DFT results

ωB97M-V//r²SCAN+rVV10 gives N2O adsorbate on a bare silicon (100) substrate, p(2×2) buckled-dimer surface (coverage 0.85 per nm², reacted: split into N2 (unbound) and O (on Si), 1 N-O bond opened) (remark: the same calculation in r2SCAN+rVV10 missed its lab check; other products may be lower) a reactive adsorption energy from the gas (negative if exothermic) of -5.11 eV. r²SCAN+rVV10 gives an adsorbed Ru monomer on two Ru monolayers grown pseudomorphically on Rh(111) (remark: not checked against measurements; the slab's magnetism may be an artefact; the added element's arrangement is assumed) an Ed (hopping, easiest direction) of 0.522 eV.